Formula, Theory, Remark, Thermochemical threshold energy at 0 K [eV]
the gas-phase dissociative ionization e⁻ + La(SH)2 → La(SH) + SH⁺ + 2 e⁻, PBE0-D3(BJ)//ωB97X-D3(BJ), not checked against measurements, 14.15